Simulation summary

Formula & Case & Method & Remark & Result \\
\hline
InGaZnO$_4$ in the amorphous phase & O atom (bonded to 2 In, 1 Ga and 1 Zn; 3.16 Å from the defect) (the lower in coupling of 2 such) at an O vacancy holding one H (charge -1; as H on metal; the missing O was bonded to 1 Ga and 3 Zn; nearest metals Zn at 1.8 Å, Zn at 1.9 Å, Zn at 2.0 Å, Ga at 3.0 Å and In at 3.3 Å) & HSE06 on r²SCAN geometries & such values missed their lab check; a learned potential made the glass; it may ionize in a larger cell; metals trap two of the electrons, and in HSE06 such forms are almost never as stable as charge +1 & ¹⁷O C_Q -2.99 MHz \\
gaseous Ru(CO)(NH3)⁺ & quartet, cation of: ammine(carbonyl)ruthenium & ωB97M-V//ωB97X-D3(BJ) & a ground state's spin is unsure & relative electronic energy of the doublet state (quartet = 0) 0.13 eV \\
gas-phase reaction NHCHCHNH → NHCHCHN + H & - & a collision-limit estimate on ωB97M(2)//PBE0-D3(BJ) with Lindemann falloff & not checked against measurements & log10(k$_{max}$ / s⁻¹) at 300 °C in 100 Pa N$_2$, with k$_{max}$ an upper bound on the rate constant -17.8 \\
the reaction cyclo[CCH(O)CH2CH2CCHCH2CH2]* → cyclo[CCH(O)CH2CH2CCHCH2CH]* + H* on Ru(0001) & - & optB88-vdW//rev-vdW-DF2 & not checked against measurements & reaction energy for separately adsorbed reactants and products -0.25 eV \\